Relaxed structures from a DFT study of Al(CH3)2Cl adsorbed on Al/Rh-terminated RhAl(110) precovered with 15.8 Al per nm²

They can include metastable forms and reference structures, such as a clean host or a free molecule. Learned potentials proposed many of the starting structures, and made any amorphous part.

A slab (Al49C2ClH6Rh32), relaxed in rev-vdW-DF2 with the first 32 atoms held:
90
Lattice="10.3569 0 0 -3.4523 9.7646 0 0 0 27.5" pbc="T T F"
Rh 0.863 1.221 6
Al 3.452 1.221 6
Rh 6.042 1.221 6
Al 8.631 1.221 6
Al 0 3.662 6
Rh 2.589 3.662 6
Al 5.178 3.662 6
Rh 7.768 3.662 6
Rh -0.863 6.103 6
Al 1.726 6.103 6
Rh 4.315 6.103 6
Al 6.905 6.103 6
Al -1.726 8.544 6
Rh 0.863 8.544 6
Al 3.452 8.544 6
Rh 6.042 8.544 6
Al 0 0 8.114
Rh 2.589 0 8.114
Al 5.178 0 8.114
Rh 7.768 0 8.114
Rh -0.863 2.441 8.114
Al 1.726 2.441 8.114
Rh 4.315 2.441 8.114
Al 6.905 2.441 8.114
Al -1.726 4.882 8.114
Rh 0.863 4.882 8.114
Al 3.452 4.882 8.114
Rh 6.042 4.882 8.114
Rh -2.589 7.324 8.114
Al 0 7.324 8.114
Rh 2.589 7.324 8.114
Al 5.179 7.324 8.114
Rh 0.863 1.219 10.216
Al 3.454 1.221 10.242
Rh 6.053 1.22 10.221
Al -0.001 3.661 10.249
Rh 2.597 3.658 10.217
Rh 7.765 3.664 10.226
Rh -0.865 6.095 10.217
Al 1.717 6.094 10.224
Rh 4.32 6.102 10.209
Al -1.733 8.542 10.249
Rh 0.856 8.549 10.193
Rh 6.039 8.545 10.223
Al 3.455 8.558 10.233
Al 8.629 1.224 10.257
Al 5.177 3.67 10.258
Al 6.896 6.106 10.255
Al 5.161 0.001 12.3
Al 10.338 0.021 12.296
Al 1.713 2.451 12.294
Al 6.88 2.476 12.309
Al 3.431 4.914 12.319
Al 8.595 4.907 12.301
Al -0.033 7.34 12.285
Rh 2.575 7.326 12.309
Al 5.129 7.346 12.313
Rh -0.847 2.439 12.425
Rh 4.338 2.42 12.409
Rh 0.889 4.869 12.424
Rh 6.033 4.899 12.448
Rh 7.766 7.321 12.421
Rh -0.837 9.748 12.397
Rh 4.321 9.759 12.473
Al 2.962 1.531 14.521
Al 4.676 3.956 14.531
Al -0.529 4.057 14.539
Al 1.312 6.434 14.457
Al 3.034 8.618 14.478
Al -2.201 8.941 14.522
Al 8.118 1.714 14.585
Al 6.204 6.519 14.634
Al 5.525 1.452 14.847
Al -1.459 6.507 14.819
Al 0.322 1.635 14.863
Al 2.018 3.972 14.906
Al 0.358 8.876 14.887
Al 5.562 9.09 14.911
Al 7.219 4.181 14.961
Al 3.662 6.195 15.629
Al 3.715 8.897 17.227
H 6.356 8.92 17.657
H 1.165 9.034 17.795
H 5.356 0.884 17.907
Cl 3.704 6.565 17.881
H 9.068 0.749 17.956
C 5.453 9.427 18.032
C 2.078 9.576 18.093
H 5.366 9.17 19.104
H 2.193 9.448 19.184

A slab (Al49C2ClH6Rh32), relaxed in rev-vdW-DF2 with the first 32 atoms held:
90
Lattice="10.3569 0 0 -3.4523 9.7646 0 0 0 27.5" pbc="T T F"
Rh 0.863 1.221 6
Al 3.452 1.221 6
Rh 6.042 1.221 6
Al 8.631 1.221 6
Al 0 3.662 6
Rh 2.589 3.662 6
Al 5.178 3.662 6
Rh 7.768 3.662 6
Rh -0.863 6.103 6
Al 1.726 6.103 6
Rh 4.315 6.103 6
Al 6.905 6.103 6
Al -1.726 8.544 6
Rh 0.863 8.544 6
Al 3.452 8.544 6
Rh 6.042 8.544 6
Al 0 0 8.114
Rh 2.589 0 8.114
Al 5.178 0 8.114
Rh 7.768 0 8.114
Rh -0.863 2.441 8.114
Al 1.726 2.441 8.114
Rh 4.315 2.441 8.114
Al 6.905 2.441 8.114
Al -1.726 4.882 8.114
Rh 0.863 4.882 8.114
Al 3.452 4.882 8.114
Rh 6.042 4.882 8.114
Rh -2.589 7.324 8.114
Al 0 7.324 8.114
Rh 2.589 7.324 8.114
Al 5.179 7.324 8.114
Rh 0.852 1.227 10.222
Al 3.449 1.215 10.21
Rh 6.067 1.211 10.202
Al -0.014 3.651 10.247
Rh 2.585 3.665 10.184
Al 5.189 3.671 10.239
Rh 7.765 3.662 10.237
Rh -0.883 6.11 10.205
Al 1.729 6.106 10.211
Rh 4.323 6.097 10.226
Al -1.736 8.541 10.249
Rh 0.868 8.54 10.192
Rh 6.043 8.544 10.234
Al 8.637 1.221 10.287
Al 6.9 6.103 10.285
Al 3.466 8.547 10.254
Al -0.005 0.031 12.327
Rh 2.609 0.004 12.34
Rh 4.318 2.418 12.279
Al 6.929 2.406 12.322
Al 1.746 2.483 12.334
Al 3.429 4.826 12.331
Rh 0.859 4.909 12.301
Al 8.6 4.912 12.316
Al -0.003 7.335 12.296
Al 5.201 7.294 12.321
Al 1.734 9.762 12.296
Rh 2.57 7.313 12.364
Rh -0.834 2.477 12.492
Rh 6.01 4.844 12.483
Rh -2.576 7.351 12.458
Rh 4.306 9.737 12.467
Al 3.401 1.313 14.42
Al 1.809 6.006 14.442
Al -0.198 4.269 14.535
Al 5.363 3.062 14.55
Al 3.693 7.961 14.577
Al -1.931 9.187 14.623
Al 6.329 0.615 14.829
Al 4.646 5.511 14.785
Al -1.161 6.726 14.787
Al 0.85 8.553 14.756
Al 9.029 0.023 14.87
Al 0.594 1.876 14.872
Al 8.245 2.474 14.926
Al 7.302 4.876 14.902
Al 6.537 7.359 14.883
Al 2.695 3.657 15.476
Al 1.66 6.14 17.216
Cl 2.527 3.949 17.747
H -0.747 5.196 17.656
H 4.042 7.121 17.698
H -0.746 6.973 17.805
H 2.791 8.36 17.931
C -0.154 6.061 17.991
C 3.018 7.29 18.068
H -0.037 5.974 19.086
H 3.019 7.082 19.152

A slab (Al49C2ClH6Rh32), relaxed in rev-vdW-DF2 with the first 32 atoms held:
90
Lattice="10.3569 0 0 -3.4523 9.7646 0 0 0 27.5" pbc="T T F"
Rh 0.863 1.221 6
Al 3.452 1.221 6
Rh 6.042 1.221 6
Al 8.631 1.221 6
Al 0 3.662 6
Rh 2.589 3.662 6
Al 5.178 3.662 6
Rh 7.768 3.662 6
Rh -0.863 6.103 6
Al 1.726 6.103 6
Rh 4.315 6.103 6
Al 6.905 6.103 6
Al -1.726 8.544 6
Rh 0.863 8.544 6
Al 3.452 8.544 6
Rh 6.042 8.544 6
Al 0 0 8.114
Rh 2.589 0 8.114
Al 5.178 0 8.114
Rh 7.768 0 8.114
Rh -0.863 2.441 8.114
Al 1.726 2.441 8.114
Rh 4.315 2.441 8.114
Al 6.905 2.441 8.114
Al -1.726 4.882 8.114
Rh 0.863 4.882 8.114
Al 3.452 4.882 8.114
Rh 6.042 4.882 8.114
Rh -2.589 7.324 8.114
Al 0 7.324 8.114
Rh 2.589 7.324 8.114
Al 5.179 7.324 8.114
Rh 0.843 1.228 10.205
Al 3.455 1.224 10.211
Rh 6.049 1.215 10.226
Al -0.01 3.658 10.249
Rh 2.594 3.658 10.192
Rh 7.768 3.662 10.234
Rh -0.875 6.109 10.222
Al 1.723 6.098 10.21
Rh 4.341 6.094 10.202
Al -1.74 8.533 10.247
Rh 0.859 8.547 10.184
Rh 6.039 8.545 10.237
Al 3.462 8.554 10.239
Al 8.626 1.221 10.285
Al 5.192 3.665 10.254
Al 6.911 6.104 10.287
Rh 2.585 0.027 12.3
Al 10.326 0.03 12.316
Al 6.926 2.412 12.321
Al 1.723 2.452 12.296
Al -1.732 4.913 12.327
Rh 0.883 4.886 12.34
Al 3.46 4.88 12.296
Rh 2.591 7.3 12.28
Al 5.202 7.288 12.322
Al 0.019 7.366 12.334
Al 1.702 9.709 12.332
Rh 4.295 2.431 12.365
Rh -0.85 2.469 12.457
Rh 6.032 4.855 12.467
Rh -2.56 7.359 12.492
Rh 4.283 9.727 12.484
Al 3.536 1.122 14.443
Al 1.675 6.194 14.42
Al -1.924 9.151 14.534
Al 5.42 3.078 14.579
Al -0.205 4.304 14.622
Al 3.636 7.943 14.551
Al 6.371 0.628 14.787
Al 0.565 1.843 14.787
Al 2.576 3.669 14.755
Al 4.603 5.497 14.828
Al 8.263 2.476 14.883
Al 7.303 4.905 14.87
Al -1.131 6.758 14.874
Al 6.519 7.356 14.926
Al 5.576 9.758 14.902
Al 0.971 8.539 15.478
Al 3.353 1.246 17.214
H 0.963 0.255 17.653
H 5.711 2.276 17.708
Cl 0.801 8.834 17.748
H 0.926 2.033 17.791
H 4.432 3.487 17.938
C 1.536 1.134 17.985
C 4.683 2.422 18.074
H 1.652 1.057 19.081
H 4.683 2.214 19.158

A slab (Al49C2ClH6Rh32), relaxed in rev-vdW-DF2 with the first 32 atoms held:
90
Lattice="10.3569 0 0 -3.4523 9.7646 0 0 0 27.5" pbc="T T F"
Rh 0.863 1.221 6
Al 3.452 1.221 6
Rh 6.042 1.221 6
Al 8.631 1.221 6
Al 0 3.662 6
Rh 2.589 3.662 6
Al 5.178 3.662 6
Rh 7.768 3.662 6
Rh -0.863 6.103 6
Al 1.726 6.103 6
Rh 4.315 6.103 6
Al 6.905 6.103 6
Al -1.726 8.544 6
Rh 0.863 8.544 6
Al 3.452 8.544 6
Rh 6.042 8.544 6
Al 0 0 8.114
Rh 2.589 0 8.114
Al 5.178 0 8.114
Rh 7.768 0 8.114
Rh -0.863 2.441 8.114
Al 1.726 2.441 8.114
Rh 4.315 2.441 8.114
Al 6.905 2.441 8.114
Al -1.726 4.882 8.114
Rh 0.863 4.882 8.114
Al 3.452 4.882 8.114
Rh 6.042 4.882 8.114
Rh -2.589 7.324 8.114
Al 0 7.324 8.114
Rh 2.589 7.324 8.114
Al 5.179 7.324 8.114
Rh 0.839 1.235 10.222
Al 3.45 1.219 10.206
Rh 6.07 1.208 10.206
Al -0.011 3.653 10.24
Rh 2.589 3.662 10.183
Al 5.195 3.669 10.243
Rh 7.775 3.657 10.243
Rh -0.887 6.111 10.203
Al 1.733 6.111 10.211
Rh 4.333 6.095 10.224
Al -1.742 8.539 10.246
Rh 0.863 8.544 10.19
Rh 6.039 8.543 10.237
Al 8.635 1.217 10.292
Al 6.902 6.102 10.288
Al 3.464 8.544 10.258
Rh 2.587 0.019 12.315
Al 10.344 0.022 12.327
Rh 4.32 2.415 12.285
Al 6.928 2.402 12.318
Al 1.76 2.495 12.333
Al 3.445 4.833 12.32
Rh 0.86 4.912 12.28
Al 8.613 4.916 12.321
Al -0.002 7.346 12.3
Al 5.194 7.291 12.332
Al 1.721 9.747 12.301
Rh 2.569 7.313 12.354
Rh -0.816 2.487 12.537
Rh 6.028 4.843 12.493
Rh -2.575 7.345 12.47
Rh 4.308 9.737 12.483
Al 3.433 1.229 14.416
Al 1.849 5.936 14.432
Al -0.143 4.205 14.53
Al 5.376 3.012 14.557
Al 3.681 7.887 14.63
Al -1.887 9.089 14.577
Al 6.334 0.562 14.822
Al 0.625 1.76 14.81
Al 4.655 5.457 14.812
Al -1.117 6.648 14.798
Al 0.925 8.453 14.803
Al 8.225 2.405 14.883
Al 7.32 4.825 14.915
Al 6.555 7.303 14.9
Al 5.576 9.722 14.889
Al 2.735 3.584 15.448
Al 0.046 3.432 17.291
Cl 2.385 3.641 17.728
H -0.174 5.998 17.687
H 0.223 0.844 17.764
H -1.765 5.211 17.87
H 8.939 1.446 18.099
C -0.685 5.095 18.059
C -0.347 1.699 18.16
H -0.085 1.804 19.228
H -0.544 5.062 19.154

A slab (Al49C2ClH6Rh32), relaxed in rev-vdW-DF2 with the first 32 atoms held:
90
Lattice="10.3569 0 0 -3.4523 9.7646 0 0 0 27.5" pbc="T T F"
Rh 0.863 1.221 6
Al 3.452 1.221 6
Rh 6.042 1.221 6
Al 8.631 1.221 6
Al 0 3.662 6
Rh 2.589 3.662 6
Al 5.178 3.662 6
Rh 7.768 3.662 6
Rh -0.863 6.103 6
Al 1.726 6.103 6
Rh 4.315 6.103 6
Al 6.905 6.103 6
Al -1.726 8.544 6
Rh 0.863 8.544 6
Al 3.452 8.544 6
Rh 6.042 8.544 6
Al 0 0 8.114
Rh 2.589 0 8.114
Al 5.178 0 8.114
Rh 7.768 0 8.114
Rh -0.863 2.441 8.114
Al 1.726 2.441 8.114
Rh 4.315 2.441 8.114
Al 6.905 2.441 8.114
Al -1.726 4.882 8.114
Rh 0.863 4.882 8.114
Al 3.452 4.882 8.114
Rh 6.042 4.882 8.114
Rh -2.589 7.324 8.114
Al 0 7.324 8.114
Rh 2.589 7.324 8.114
Al 5.179 7.324 8.114
Rh 0.85 1.225 10.194
Al 3.462 1.234 10.222
Rh 6.053 1.223 10.229
Al -0.012 3.647 10.239
Rh 2.594 3.664 10.194
Rh 7.765 3.652 10.233
Rh -0.874 6.106 10.2
Al 1.735 6.114 10.221
Rh 4.332 6.094 10.224
Al -1.741 8.533 10.233
Rh 0.865 8.545 10.188
Rh 6.032 8.543 10.23
Al 8.629 1.221 10.285
Al 5.188 3.658 10.267
Al 6.904 6.099 10.277
Al 3.456 8.546 10.257
Al -0.007 0.029 12.298
Rh 2.582 0.017 12.283
Al 1.737 2.455 12.297
Al -1.731 4.916 12.286
Rh 0.873 4.899 12.304
Al 3.459 4.872 12.306
Al 0.002 7.346 12.307
Al 5.2 7.297 12.327
Al 1.71 9.745 12.302
Rh 4.296 2.44 12.399
Al 6.944 2.414 12.382
Rh -2.572 7.34 12.439
Rh 2.57 7.324 12.373
Rh -0.809 2.487 12.451
Rh 6.051 4.844 12.465
Rh 4.3 9.756 12.461
Al 3.535 1.016 14.459
Al -0.26 4.104 14.475
Al 1.815 5.909 14.457
Al -1.886 9.022 14.509
Al 3.753 7.819 14.659
Al 9.068 0.007 14.758
Al 6.447 0.518 14.767
Al 0.692 1.725 14.818
Al 5.427 2.895 14.774
Al 2.784 3.482 14.801
Al 7.353 4.724 14.767
Al 4.707 5.376 14.8
Al -1.107 6.593 14.813
Al 6.568 7.261 14.893
Al 1.045 8.36 14.859
Al 8.27 2.379 15.63
Al 0.212 3.785 17.245
H 1.56 1.55 17.697
H -0.975 6.074 17.701
H 0.798 6.251 17.79
Cl 8.523 2.708 17.909
H 2.617 2.969 17.857
C 1.591 2.6 18.025
C -0.044 5.58 18.023
H 1.418 2.608 19.116
H -0.096 5.474 19.121

A slab (Al48Rh32), relaxed in rev-vdW-DF2 with the first 32 atoms held:
80
Lattice="10.3569 0 0 -3.4523 9.7646 0 0 0 27.5" pbc="T T F"
Rh 0.863 1.221 6
Al 3.452 1.221 6
Rh 6.042 1.221 6
Al 8.631 1.221 6
Al 0 3.662 6
Rh 2.589 3.662 6
Al 5.178 3.662 6
Rh 7.768 3.662 6
Rh -0.863 6.103 6
Al 1.726 6.103 6
Rh 4.315 6.103 6
Al 6.905 6.103 6
Al -1.726 8.544 6
Rh 0.863 8.544 6
Al 3.452 8.544 6
Rh 6.042 8.544 6
Al 0 0 8.114
Rh 2.589 0 8.114
Al 5.178 0 8.114
Rh 7.768 0 8.114
Rh -0.863 2.441 8.114
Al 1.726 2.441 8.114
Rh 4.315 2.441 8.114
Al 6.905 2.441 8.114
Al -1.726 4.882 8.114
Rh 0.863 4.882 8.114
Al 3.452 4.882 8.114
Rh 6.042 4.882 8.114
Rh -2.589 7.324 8.114
Al 0 7.324 8.114
Rh 2.589 7.324 8.114
Al 5.179 7.324 8.114
Rh 0.849 1.225 10.199
Al 3.462 1.232 10.223
Rh 6.052 1.219 10.223
Al -0.013 3.65 10.231
Rh 2.598 3.659 10.192
Rh 7.761 3.661 10.229
Rh -0.877 6.108 10.199
Al 1.736 6.114 10.223
Rh 4.326 6.101 10.223
Al -1.739 8.532 10.231
Rh 0.872 8.542 10.192
Rh 6.035 8.543 10.229
Al 8.628 1.219 10.279
Al 5.185 3.664 10.268
Al 6.902 6.101 10.279
Al 3.459 8.546 10.268
Al -0.003 0.025 12.314
Rh 2.591 0.003 12.281
Al 1.727 2.446 12.305
Al 6.912 2.43 12.335
Al -1.729 4.907 12.314
Rh 0.864 4.885 12.282
Al 3.451 4.862 12.307
Al 0.001 7.329 12.305
Al 5.186 7.312 12.335
Al 1.725 9.745 12.307
Rh 4.298 2.435 12.397
Rh -0.847 2.456 12.438
Rh -2.573 7.338 12.439
Rh 2.572 7.317 12.398
Rh 6.04 4.872 12.46
Rh 4.314 9.754 12.46
Al 3.561 0.958 14.463
Al -0.133 4.063 14.499
Al 1.834 5.839 14.464
Al -1.858 8.945 14.499
Al 6.429 0.378 14.82
Al 0.666 1.627 14.822
Al 8.327 2.248 14.849
Al 5.462 2.8 14.753
Al 2.752 3.398 14.819
Al 7.357 4.665 14.844
Al 4.704 5.26 14.819
Al -1.058 6.51 14.823
Al 6.602 7.131 14.85
Al 3.736 7.683 14.754
Al 1.026 8.28 14.818
Al 5.63 9.547 14.845
